Simulation summary

## Sr4RhAg3 (R-3m), on the lattice of Ca4RhAg3
DFT-HSE06 results
incompressibility: 63 GPa

## VSnO4 (Pmn2_1)
TM results
magnetization M: 0.17 μB per atom

## ScAuCd (P4/mmm)
DFT-PBEsol results
remark: without LO-TO splitting
highest optical phonon frequency at Γ: 246 1/cm

## V3Sb (Cmcm)
DFT-PBEsol results
calculated energy gap: 0.00 eV
measured: V3Sb (A15, Pm-3n): band gap = 0 eV (a metal, no gap)

## Li2CaPbCl6 (R3), -3% uniaxial strain along [0001]
DFT-r2SCAN results
conduction-band effective mass: 1.04 m0

## YNi3Al2 (Cmmm)
DFT-r2SCAN results
formation energy from the elements: -0.60 eV per atom

## Ni3Te4 (R-3m), at 20 GPa
HISS results
volume per atom: 16.8 A^3/atom

## W2Mn4GeSi (P4/mmm)
BEEF-vdW results
formation energy from the elements: -0.12 eV per atom

## Li2MgCl4 (Cmmm)
DFT (LDA) results
conduction-band effective mass: 0.36 m0

## CoCuO4 (I41md), on the lattice of IrCuO4
DFT-r2SCAN results
magnetization M: 0.48 μB per atom

## Rh4Pt6NiRu (P-1)
DFT-r2SCAN results
magnetization M: 0.36 μB per atom

## Bi3SbO2S4 (Cm), at 6 GPa
DFT-HSE06 results
calculated energy gap: 1.57 eV